Compound & Case & Method & Vacuum-level shift upon adsorption (vs. the adsorbate-free surface) [eV] \\
\hline
OH-terminated α-cristobalite SiO2(101) bearing 4.9 single Si–OH groups per square nanometer & intact adsorbed GeCl2, at a coverage of 0.61/nm² & r2SCAN on r2SCAN+rVV10 geometries & 0.10 \\